First-principles data

hexagonal GaN, nearest-neighbor Al(Ga)–Hᵢ pair, charge -1, atom: N with 3 Ga at 1.91 to 1.97 Å and 1 Al at 1.92 Å, 1.9 Å from the defect / HSE06 ΔSCF on r2SCAN geometries (remark: such values missed their lab check) / N 1s binding energy shift with respect to the pristine bulk: -0.88 eV
the reaction Ta(HBr)(NH2)Br4* → Ta(NH2)Br4* + HBr* on N-terminated ε-TaN(10-11) / harmonic transition-state theory on rev-vdW-DF2 (remark: this method missed its lab check on barriers; only an estimate, as no saddle converged; a reactant or product has no intact minimum; further bonds break past the saddle) / log10(k_f/s⁻¹) at 200 °C: 12.4 / log10(k_f/s⁻¹) at 300 °C: 12.4 / log10(k_f/s⁻¹) at 400 °C: 12.4
oxygen interstitial close to the amorphous HfO₂/amorphous In₃GaZn₂O₈ interface, 1.8 Å into the amorphous In3GaZn2O8 from interface 1, bonded to 1 Hf + 1 In + 1 O at charge +2, bonded to 2 Hf + 1 Zn at charge -2 / HSE06 (remark: one site in one model; the glass itself may hold the carrier; its depth differs with its charge; this method missed its lab check) / (0/-2) charge transition level above the VBM of amorphous HfO₂: 1.97 eV / trap level (0/-2) below E_C of a-HfO₂: 3.59 eV
dried a-SiO₂ slab with a free OH coverage of 1.4 nm⁻² and strained Si exposed at the surface, C atom (in C4H12NSi; bonded to 2 H, N and C; one of 2 alike) of reacted SiH2(NEt2)2 (split into C4H12NSi (on O) and C4H10N (on Si)), coverage 0.69 per nm² / PBEsol ΔSCF on r2SCAN+rVV10 geometries (remark: not checked against measurements; one small patch, and a learned potential made the glass; the surface is metastable, as it has a lower form; other products may be lower) / core-level C 1s binding-energy shift (relative to C bonded to 2 H, N and C in gaseous SiH2(NEt2)2): 0.22 eV